According to r²SCAN, turquoise (CuAl₆(PO₄)₄(OH)₈·4H₂O) has a copper site moment of 0.69 μB.
According to r²SCAN, PtCo₈ (I4/mmm) has an E_f of -0.02 eV/atom.